Computed values

Compound	Symmetry	System	Theory	Surface energy per unit area [J/m2]
lithium niobate-type MgTiO₃	-	(112̄0) surface	r²SCAN	1.55
Mn6AlSi	C2/m	(10-2) surface	r²SCAN	1.83
Ru₂Al₃	P3̄m1	(101̄0) surface	r²SCAN	1.88
211 MAX phase Nb₂AlC	-	(0001) surface	r²SCAN	2.47